{"formula": "monoclinic Ba₃Sn₂As₄", "sg": "P2₁/c", "case": "ε_[001] = +2.4%, uniaxial", "xc": "DFT-LDA", "electron effective mass m* [mₑ]": 0.55}
{"formula": "trigonal Cu₂GaAlO₄", "sg": "P3̄m1", "case": "+1% isotropic strain within the (0001) plane", "xc": "DFT-LDA", "electron effective mass m* [mₑ]": 0.53}
{"formula": "trigonal MgGe₂ZrO₅", "sg": "P3m1", "case": "-0.75% isotropic strain within the (0001) plane", "xc": "optB88-vdW", "remark": "doubtful", "electron effective mass m* [mₑ]": 0.71}
{"formula": "monoclinic Al₂TaNbS₈", "sg": "C2", "case": "+3% biaxial strain in (001), no Poisson relaxation", "xc": "RPBE", "electron effective mass m* [mₑ]": 0.72}
{"formula": "hexagonal LiZnSb", "sg": "P6₃mc", "xc": "GLLB-SC", "remark": "doubtful", "electron effective mass m* [mₑ]": 0.13}
{"formula": "rhombohedral Sc₃InN₄", "sg": "R3̄m", "case": "ε_[11̄00] = +1.2%, uniaxial", "xc": "GGA-PBE", "remark": "doubtful", "electron effective mass m* [mₑ]": 0.44}
{"formula": "monoclinic InGa₅P₆", "sg": "Cm", "xc": "r²SCAN", "electron effective mass m* [mₑ]": 0.17}
{"formula": "trigonal InGa₃S₄", "sg": "P3m1", "case": "+2% isotropic strain within the (0001) plane", "xc": "r2SCAN+D3(BJ)", "electron effective mass m* [mₑ]": 0.20}
{"formula": "cubic BaTiO₃", "xc": "RPBE", "electron effective mass m* [mₑ]": 0.64, "lab value": "BaTiO3 (P4mm): electron mass 6.5 m_e (n-type)"}
{"formula": "tetragonal NaGaTe₂", "sg": "I4̄2d", "case": "using the AgGaTe₂ cell parameters", "xc": "PBEsol+D3", "electron effective mass m* [mₑ]": 0.24}
{"formula": "GaP", "case": "-1% isotropic strain within the (110) plane", "xc": "GLLB-SC", "electron effective mass m* [mₑ]": 0.34, "lab value": "GaP (F-43m): electron mass 0.254 m_e (n-type, cyclotron mass, B along [100], pulsed-field cyclotron resonance)"}
{"formula": "trigonal Sc₂Ge₂Se₅", "sg": "P3̄m1", "xc": "PBE+D2", "electron effective mass m* [mₑ]": 0.24}
{"formula": "triclinic Rb₄SnO₄", "sg": "P1̄", "xc": "SCAN", "electron effective mass m* [mₑ]": 0.42}
{"formula": "tetragonal Ca₂HfZrO₆", "sg": "P4/mmm", "xc": "revPBE", "electron effective mass m* [mₑ]": 0.52}
{"formula": "ScSi2TaO8", "sg": "I-4m2", "case": "+1.5% biaxial strain in the (110) plane", "xc": "GGA-PBEsol", "electron effective mass m* [mₑ]": 1.41}
{"formula": "cubic Mg₃NH₃", "sg": "Pm3̄m", "xc": "WC", "electron effective mass m* [mₑ]": 0.45}